DFT results

SrPdNiGa5 [Imm2], (010) surface plane, 10.7 Å film by LDA (remark: doubtful: it includes the strain energy of another functional's geometry) -> surface energy per unit area 1.33 J/m²
YRhAl5 [P4/mmm] by HSE06 -> formation energy from the elements -0.74 eV/atom
NaCl-type GaTe, S substituting for Te, 1 in 27 by N12 (remark: doubtful) -> energy of substitution -0.20 eV
Cu3Se2Cl2 [I213] by v2-sregTM -> mean density of states in a window of roughly ±0.4 eV centred on E_F 0.865 states/eV per atom
ZrPd5Ag2 [I4/mmm], (100) surface, 6.0 Å film by r2SCAN -> mean nearest-neighbour (NN) spacing 2.741 angstrom, z_max − z_min of the slab's atomic positions 4.241 angstrom, minimum atomic pair distance r_min 2.697 angstrom
Mg2Cd2SeTe3 [R3m], Hg substituting for Cd (next to 4 Te), 1 in 8 by LDA (remark: doubtful: it includes the strain energy of another functional's geometry) -> energy of substitution 0.43 eV
Ni5Ge [Cmmm], (100) surface plane, 5.3 Å film by HSE06 (remark: doubtful) -> E_vac − E_F 4.46 eV
RaCd2Sb2 [P-3m1] by PET-MAD-S 1.6 (machine-learned potential) -> C44 9.82 GPa, ν_VRH 0.315, longitudinal acoustic velocity (polycrystalline average) 3.046 km/s, aggregate shear-wave velocity V_S 1.584 km/s, Debye temperature derived from elastic moduli 162.6 K
Y4CNS2 [P2/m] by r2SCAN+D3(BJ) -> mean density of states in a window of roughly ±0.4 eV centred on E_F 0.223 states/eV per atom
Cd5Se3Te2 [I-4m2], (100) surface plane, 4.4 Å film by PBEsol -> surface energy per unit area 0.26 J/m²
WSnS2Se2 [Cm], sheet, 1 layer by r2SCAN-L -> calculated energy band gap 0.00 eV
Sr4SiGe3 [Pmm2], Pb substituting for Ge (site 3 of 3), 1 in 12 by PET-OMat-S (machine-learned potential) -> energy of substitution 0.43 eV
TiTa6Nb2 [P-3m1], (0001) surface, 17.0 Å film by rev-vdW-DF2 -> E_vac − E_F 4.10 eV
Cs2ZnCdAs2 [P-4m2] by PBEsol -> volume 29.2 A^3/atom
NaLiZnSe2 [C2/m], (010) surface, 8.1 Å film by HISS -> calculated energy band gap 3.08 eV
CsLaPbF6 [P3], neutral F self-interstitial, 27-atom cell by r2SCAN -> net spin magnetic moment per cell 1 μB, maximum spin magnetic moment on a single atom 0.218 μB
MgPtPdGe [F-43m] by r2SCAN -> cell parameter a 6.249 angstrom, theoretical density 10.85 g/cm3, mean nearest-neighbour (NN) spacing 2.706 angstrom, minimum atomic pair distance r_min 2.706 angstrom
Pb2As3O6Br [P2_1/m], Cl substituting for Br, 1 in 4 by r2SCAN+rVV10 -> calculated widest band gap in the vicinity of the Fermi level 3.597 eV, calculated gap between the highest occupied and lowest unoccupied levels 3.597 eV
V4Mo [R-3m], (0001) surface plane, 13.0 Å film by PBEsol -> E_vac − E_F 3.84 eV
Mn4CoAl5 [P4/mmm] by PBEsol+DMFT -> largest persistent d-electron local moment in the paramagnet 2.548 μB, max. instantaneous d moment 2.959 μB
TaSe2 [P-6m2], Ru substituting for Ta (site 1 of 3), 1 in 16 by optB86b-vdW (remark: doubtful: the cells may differ in a second way, such as a distortion that only some of them made, so their differences needn't come from the stated change) -> mean density of states in a window of roughly ±0.4 eV centred on E_F 0.549 states/eV per atom
Ga6NP3As2 [P1], neutral N-on-P antisite defect (site 2 of 3), 24-atom cell, from the pure elements by HSE06 (remark: doubtful: it includes the strain energy of another functional's geometry) -> energy of formation 1.60 eV
In2GaPAs2 [P3m1], neutral P-on-Ga antisite (next to 3 As and 1 P), 48-atom cell, from the pure elements by PBEsol (remark: doubtful) -> energy of formation 1.76 eV
CoNi3Cu4 [R3m], (11-20) surface plane, 6.2 Å film by r2SCAN+rVV10 -> mean density of states in a window of roughly ±0.2 eV centred on E_F 0.700 states/eV per atom, degree of spin polarisation around E_F -56.85 %, maximum spin magnetic moment on a single atom 2.119 μB
PbAl2SnO6 [Amm2] by PBEsol -> isotropic shear modulus μ (Hill approximation) 40.71 GPa, Young's modulus E in the Hill approximation 111.3 GPa, maximum phonon frequency at Γ (simulation cell) 788.4 1/cm, ν_VRH 0.367, longitudinal acoustic velocity (polycrystalline average) 5.260 km/s, aggregate shear-wave velocity V_S 2.410 km/s
PdZnIn4 [P4/mmm], Al substituting for In, 1 in 16 by HSE06 (remark: doubtful: it includes the strain energy of another functional's geometry) -> energy of substitution 0.09 eV
W2IrRh [I4/mmm] by BLYP -> calculated energy band gap 0.00 eV
LaPdCuSn2 [P4/nmm], (100) surface plane, 4.5 Å film by HSE06 (remark: doubtful: it includes the strain energy of another functional's geometry) -> surface energy per unit area 1.02 J/m²
NiRhCo8Pt [Cm] by PBEsol -> total magnetic moment per atom 1.39 μB/atom
Ta3VN4 [P-6m2], neutral Ta monovacancy (site 2 of 2), 32-atom cell by PBEsol (remark: doubtful) -> net spin magnetic moment per cell 0.187 μB, maximum spin magnetic moment on a single atom 0.030 μB
W2ReS3Se3 [Cm], ultrathin sheet, 2 layers by r2SCAN+D3(BJ) -> cleavage energy E_cl 0.50 J/m²
Li2OsCl6 [R-3], Al substituting for Os, 1 in 4 by rVV10 -> mean density of states in a window of roughly ±0.4 eV centred on E_F 0.314 states/eV per atom, degree of spin polarisation around E_F -92.22 %, net spin magnetic moment per cell 7 μB, maximum spin magnetic moment on a single atom 1.428 μB